Simulation summary

HfZr3C2 [#164], Si dopant on a C site (next to 6 Zr), substituted fraction x = 1/12 by DFT (r2SCAN) (remark: doubtful: the average over energy may be far from the value at the Fermi level itself, and can even change the other way) → average DOS within approximately ±0.4 eV of the Fermi level 0.724 states/eV per atom
CuInSiTe4 [I-4], Mn substituting for Cu, 1 in 5 by GAM (remark: doubtful: the moment doesn't fit the electron count, so bands are partly filled on this k-mesh) → net spin magnetic moment per cell 4.752 μ_B, max. atomic spin moment m_s 4.272 μ_B
Ba3Sr3Au4Zn4As8 [C2/m] by DFT (r2SCAN) (remark: doubtful: it includes the strain energy of another functional's geometry) → alloy formation enthalpy from the P-3m1 parent compounds Ba3Au2Zn2As4 and Sr3Au2Zn2As4 8.176 meV per atom
Sr2Bi2O7 [Imma], Ba substituting for Sr (site 1 of 2), 1 in 8 by DFT-PBEsol → substitution energy E_sub 0.4 eV
CaPb2Br6 [C2/m], sheet, 1 layer by MS1 → electron affinity 3.6 eV
Ge9Si7 [Cm], neutral Ge vacancy (site 3 of 9), 48-atom cell, Si-rich by rSCAN (remark: doubtful: it includes the strain energy of another functional's geometry) → formation energy E_f 3.4 eV
(11-20) LaFe2Si surface [#160], 5.9 Å thick film by hybrid DFT (HSE06) → average DOS within approximately ±0.2 eV of the Fermi level 0.476 states/eV per atom, spin polarization around the Fermi energy -12.48 %, max. atomic spin moment m_s 2.850 μ_B
Ti2Co2Al [#127] by DFT (LDA) → average DOS within approximately ±0.2 eV of the Fermi level 0.841 states/eV per atom
Zr3Ti5N8 [R-3m], O substituting for N (site 1 of 4), 4.17% O by DFT-PBEsol → average DOS within approximately ±0.4 eV of the Fermi level 0.384 states/eV per atom
(1 0 1) Zr4NiCu surface [#124], 8.0 Å thick film by MS0 → work function Φ 3.5 eV
(0 1 0) Li3OsO4 surface [#12], 4.3 Å thick film by hybrid DFT (HSE06) (remark: not the ground state; doubtful: it includes the strain energy of another functional's geometry) → surface energy σ 1.5 J m-2
RbCl [R3m], S substituting for Cl (site 2 of 2), 7.14% S by CAM-B3LYP (remark: doubtful: differences from other cells or methods may come from unequal k-meshes, smearings or other settings) → max. atomic spin moment m_s 0.517 μ_B
HfAuAg [#107], neutral C at an interstitial site, 27-atom simulation cell, with respect to the elemental phases by hybrid DFT (HSE06) (remark: doubtful: it includes the strain energy of another functional's geometry) → formation energy E_f 2.2 eV
Rh3Sn [Pm-3m], Sb substituting for Sn, 1 in 8 by DFT (r2SCAN) → substitution energy E_sub 0.0 eV
(0 0 1) LaRhSn2 surface [#63], 6.9 Å thick film by DFT (r2SCAN) → work function Φ 4.0 eV
baddeleyite-type titanium dioxide, W dopant on a Ti site, substituted fraction x = 1/8 by DFT-PBEsol (remark: doubtful: the moment doesn't fit the electron count, so bands are partly filled on this k-mesh) → net spin magnetic moment per cell 1.642 μ_B, max. atomic spin moment m_s 0.403 μ_B
Mn2RuAl5 [Imm2] by DFT-PBEsol → net magnetic moment μ 0.3 μB/atom
Ta3Al2C [#213], Zn dopant on an Al site, substituted fraction x = 1/8 by hybrid DFT (HSE06) (remark: doubtful: it includes the strain energy of another functional's geometry) → substitution energy E_sub 0.3 eV
MgGeAs2 [I-42d], P substituting for Ge, 1 in 8 by DFT (r2SCAN) → a 5.964 angstrom, cell parameter along the c axis 11.09 angstrom, ⟨d⟩ from the doped site to its 4 NNs 2.414 angstrom, atomic volume change ΔΩ/Ω_0 -0.049 %
PdAgF4 [#15], S dopant on a F site (2-fold site), substituted fraction x = 1/16 by vdW-DF3-opt1 → average DOS within approximately ±0.4 eV of the Fermi level 0.417 states/eV per atom
(0 1 0) RuCoCu2Al5 surface [#44], 6.2 Å thick film by DFT-PBEsol → work function Φ 4.3 eV
Y2Pd2In [P4/mbm] by MS-B86bl → computed electronic band gap 0.0 eV
Ru4Pd2Ni2Si5Ge3 [Cm] by GAM (remark: doubtful: it includes the strain energy of another functional's geometry) → alloy formation enthalpy from the Pm parent compounds Ru2PdNiGe4 and Ru2PdNiSi4 24.40 meV per atom
(11-20) In2AuCoSb2 surface [#166], 4.4 Å thick film by DFT (r2SCAN) → average DOS within approximately ±0.2 eV of the Fermi level 0.507 states/eV per atom